Cu₄MnTe₄(001) (No. 121), 5.9 Å film | GGA-PBEsol | magnetic moment per atom 0.37 μB/atom
KMnVF₆(112̄0) (No. 149), 5.5 Å film | r²SCAN+rVV10 | magnetic moment per atom 0.78 μB/atom
UIr2Ge2 (P4/nmm), (100) surface, 6.2 Å film | GGA-PBEsol (remark: not the ground state) | magnetic moment per atom 0.36 μB/atom
UBi2 (P4/nmm) | HSE (remark: not the ground state) | magnetic moment per atom 0.70 μB/atom
Mn₂TiSe₄(010) (No. 8), 5.2 Å film | r²SCAN | magnetic moment per atom 1.43 μB/atom
CoPtCu₄(101̄0) (No. 164), 6.7 Å film | HSE12s | magnetic moment per atom 0.34 μB/atom
ScTiGe₄, slab model of the (010) surface, about 9 Å thick (on the ordered crystal's own axes), with Y for the outermost Sc | r²SCAN | magnetic moment per atom 0.07 μB/atom
CoCuAl₃ (No. 160) | GGA-PBEsol | magnetic moment per atom 0.17 μB/atom